DFT results

Q: What does HSE06 give for O vacancy near the amorphous HfO$_2$/amorphous InGa$_3$Zn$_2$O$_8$ interface (site in the amorphous HfO$_2$ film, 4.4 Å off interface 1, CN = 3 (Hf)) (remark: one site in one model; this method missed its lab check)?
A: The isotropic Hf-177 hyperfine coupling of the atom with the most spin (charge state +1) is 146.8 MHz.

Q: What does r2SCAN on r2SCAN+rVV10 geometries give for 180° domain wall on (100) in ferroelectric orthorhombic Pca2_1 HfO$_2$ with Gd substituted for Hf at the wall (tetragonal order parameter of equal sign on both sides, polar layers in registry, charge q = -1, defect at (0.5, 0, 0.5) referred to the nonpolar parent cell, 51 Å² of wall per defect) (remark: not checked against measurements; the fixed cell favours places midway through a step; uncorrected for its images' field, which can attract the wall)?
A: The binding energy to the wall (positive if they attract) is 0.048 eV.

Q: What does detailed balance with unit sticking on RPBE//rev-vdW-DF2 give for the WOF$_4$ adsorbate on W(110) (remark: the same calculation in rev-vdW-DF2 missed its lab check on binding energies)?
A: The log10 of the desorption rate constant in s⁻¹ (200 °C) is 2.7, the log10 of the desorption rate constant in s⁻¹ (300 °C) is 5.2 and the log10 of the desorption rate constant in s⁻¹ (400 °C) is 7.0.

Task: estimate the r2SCAN result for a missing O atom neighboring substitutional F on the O site (v$_\text{O}$–F$_\text{O}$) in α-quartz SiO$_2$ [P3$_2$21] (charge-state-specific ground-state geometry) (remark: not checked against measurements).
Answer: relaxation volume (charge -1, Fermi level at the valence band top) -9.9 Å³, relaxation volume (charge -1, Fermi level at the conduction band bottom) -24.8 Å³, slope of the formation energy with tensile biaxial strain in the (001) plane (charge -1, Fermi level at the valence band top) 19 meV/%, slope of the formation energy with tensile strain under uniaxial stress along [100] (charge -1, Fermi level at the valence band top, minimum over orientations) -16 meV/% and slope of the formation energy with tensile strain under uniaxial stress along [100] (charge -1, Fermi level at the valence band top, maximum over orientations) 35 meV/%

Q: What does RPBE ΔSCF on r2SCAN+rVV10 geometries give for a Cl atom (bonded to Si, and to Ir of the surface; one of 3 alike) of intact adsorbed SiCl4 on pristine iridium (111) substrate (adsorbed at a surface density of 0.98 × 10¹⁴ per cm²) (remark: not checked against measurements; at best metastable, as a reacted form is lower)?
A: The core-level Cl 2p3/2 binding-energy shift (relative to Cl bonded to Si in gaseous SiCl4, after adding the adsorbate-free surface's work function) is -2.87 eV.

Task: estimate the HSE06-D3(BJ)//r2SCAN+rVV10 result for the reaction O-H* + AlMe2(OiPr) → O-AlMe(OiPr)* + CH4 (AlMe2(OiPr) = isopropoxodimethylaluminium) at a full inhibitor layer of bis(dimethylamino)dimethylsilane (bound by SiMe2(NMe2)2 + H* → SiC4H12N* + C2H7N; 1.8 per nm²), less one molecule per cell, on amorphous Al2O3 with 7.2 OH per nm² (1.11 nm² cell) (remark: not checked against measurements; one patch of a glass that a learned potential made; the slab has a lower form).
Answer: transition-state energy (relative to the separated reactants) -1.91 eV, activation barrier (from the adsorbed state) 0.63 eV, shift of the transition-state energy by the inhibitor (inhibited less uninhibited surface, each at its best site) -0.03 eV, reaction energy (from the separated reactants to the adsorbed products) -3.53 eV and reaction energy (from the separated reactants to the separated products) -3.32 eV

Q: What does LC-ωPBE-D3(BJ)/SMD//B3LYP-D4 give for the cleavage of the Ge–O bond by H$_3$PO$_4$ in water for the GeCl$_3$-OGeH$_3$ cluster model of GeO$_2$ (3 extra explicit H2O, [etchant] = 1 M, associative pathway) (remark: this method missed its lab check)?
A: The Gibbs energy of the product complex relative to the separated reactants (25 °C) is 32.3 kJ/mol.

Task: estimate the r2SCAN result for an In atom (bonded to 6 O; 3.62 Å from the defect) at an O vacancy holding two H (charge +2; as one H on metal and a hydroxyl; the missing O was bonded to 4 In; nearest metals In at 2.0 Å, In at 2.1 Å, In at 2.7 Å, In at 2.8 Å and In at 3.8 Å) in glassy In$_2$O$_3$ (remark: not checked against measurements; a learned potential made the glass; without the cell's charged background, about 0.2 eV higher per unit of positive charge; with the core hole its sign may differ).
Answer: initial-state In 1s binding-energy shift (relative to its element's mean in the defect-free film) 0.00 eV and initial-state In 1s binding-energy shift (relative to the same atom without the defect) 0.07 eV

Q: What does r2SCAN+rVV10 give for the reaction CH3* + H* → CH4(g) (recombinative desorption) at neighbouring atoms of two dimers in one row (Si-CH3 and Ge-H) on Si(001)-(2×1) with all other surface sites capped by H (lateral cell area of 2.36 nm²) (remark: a state with two lone dangling bonds may have a lower, spin-polarized form)?
A: The zero-point correction to the reaction energy (to the separated products) is 0.01 eV.

Q: What does rev-vdW-DF2//r2SCAN+rVV10 give for the reaction FC6H4NH2 → C6H5FN* + H* (by C-H scission) on clean (110) surface of molybdenum (slab cell with a surface area of 1.12 nm²) (remark: r2SCAN+rVV10 missed its lab check on barriers)?
A: The activation barrier (from the adsorbed state) is 0.86 eV and the transition-state energy (relative to the separated reactants) is -2.12 eV.

Task: estimate the r2SCAN+rVV10 result for the band of the antisymmetric deformation of GeH3 bonded to Ge (2 modes per cell) at the reacting site after the step GeH4(g) → GeH3* + H* (at neighbouring atoms of two dimers in one row (bare Si and bare Ge)) on clean Si(001)-2×1 (2.4 nm² cell) (remark: not checked against measurements; this method's intensities are noisy on Si and Ge, and weak ones by twofold or more; the product may have lower forms).
Answer: infrared intensity (per cell, field normal to the surface) 2.3 km/mol

Task: estimate the scalar-relativistic ωB97M-V result for an isolated pair of neutral Pd and Cd atoms (lowest electronic state found, relative to the separate atoms) (remark: not checked against measurements).
Answer: interaction energy (0.8 Å apart) 603.9 eV, interaction energy (0.9 Å apart) 375.3 eV, interaction energy (1 Å apart) 242.8 eV, interaction energy (1.1 Å apart) 158.9 eV, interaction energy (1.2 Å apart) 104.5 eV and interaction energy (1.3 Å apart) 68.89 eV